Q: What does EAM (force field) give for the (11-20) surface of NiFe in P-6m2 (7.4 Å film)?
A: The surface energy is 1.82 J/m2.

Q: What does PBE give for the (010) surface of CoFe in Amm2 (4.0 Å slab)?
A: The surface energy is 2.21 J/m2.